First-principles data

B2 TiFe
functional: WC
N(E) within ~0.4 eV of E$_{F}$: 0.414 states/eV per atom

Y$_{2}$ScInN$_{4}$ (space group #12), Cu$_{\mathrm{i}}^{0}$ defect, supercell size: 32 atoms
functional: DFT-PBE
calculated largest eigenvalue gap in the neighborhood of the Fermi level: 0.930 eV
calculated occupied-unoccupied gap: 0.000 eV

ordered PbS$_{0.5}$Se$_{0.5}$ (11$\bar{2}$0) surface (space group #166), 6.4 Å thick film
functional: DFT-PBEsol
surface formation energy: 0.61 J/m^2

ordered AlAs$_{0.5}$Sb$_{0.5}$ (11$\bar{2}$0) surface (space group #156), 8.4 Å thick film
functional: DFT-PBEsol
ionization energy: 5.17 eV

CoCu$_{2}$S$_{4}$ (space group #74)
functional: TPSS
remark: doubtful: it includes the strain energy of another functional's geometry
formation energy per atom: -0.17 eV atom⁻¹

HfGeSi$_{4}$N$_{8}$ (space group #82)
functional: DFT-PBEsol
D$_{calc}$: 5.270 g/cc
mean nearest-neighbor separation: 1.767 Å
lattice parameter a: 6.738 Å
cell parameter along the c axis: 6.600 Å
Ge–neighbour distance averaged over the 4 closest atoms: 1.895 Å
Hf–neighbour distance averaged over the 4 closest atoms: 1.997 Å

HfTe$_{2}$ (space group #164), free-standing 2D crystal, 2L
functional: LDA (VWN)
N(E) within ~0.2 eV of E$_{F}$: 0.283 states/eV per atom

Bi3SbSeTe5 (space group Cm)
functional: DFT-PBE
formation energy per atom: -0.22 eV atom⁻¹

anti-NiAs-type NbN, Ta$_{\mathrm{Nb}}$ defect, on 1 of 18 sublattice sites
functional: DFT-PBE
N(E) within ~0.4 eV of E$_{F}$: 0.210 states/eV per atom

ordered Hf$_{0.5}$Zr$_{0.5}$N (space group #12), C$_{\mathrm{N}}$ defect (next to 3 Hf and 3 Zr), doped with 12.5% carbon
functional: DFT-r2SCAN
lattice parameter a: 10.73 Å
cell parameter along the b axis: 3.228 Å
cell parameter along the c axis: 5.610 Å
⟨d$_{NN}$⟩ (dopant site, 6-fold coordination): 2.264 Å
change in cell volume per atom: 1.045 %

WMoO6 (space group Pmn21), sheet, 3 layers
functional: r²SCAN+rVV10
remark: doubtful
electron affinity (EA): 6.85 eV

WTe$_{2}$ (space group #31), free-standing 2D crystal, 2L
functional: DFT (LDA)
N(E) within ~0.2 eV of E$_{F}$: 0.187 states/eV per atom

YPtBi (space group F-43m), Ag substituting for Bi, 1 in 8
functional: DFT-PBE
remark: doubtful
energy of substitution: 1.75 eV

ordered Ba$_{0.5}$Sr$_{0.5}$O (space group #166), Y$_{\mathrm{Sr}}$ defect, on 1 of 7 sublattice sites
functional: DFT (LDA)
lattice parameter a: 3.686 Å
cell parameter along the c axis: 18.32 Å
⟨d$_{NN}$⟩ (dopant site, 6-fold coordination): 2.335 Å
change in cell volume per atom: -2.457 %

BiSbSe3 (space group R3m)
functional: PBE+D3(BJ)
modulus of rigidity (Hill average): 25.30 GPa
Hill-averaged Young's modulus: 62.77 GPa
C$_{11}$: 89.92 GPa
C$_{12}$: 24.62 GPa
C$_{13}$: 25.58 GPa
C$_{33}$: 47.59 GPa

TaWMoN$_{3}$ (space group #156), Vac$_{\mathrm{Mo}}^{0}$ defect, supercell size: 24 atoms
functional: DFT-PBEsol
N(E) within ~0.4 eV of E$_{F}$: 0.277 states/eV per atom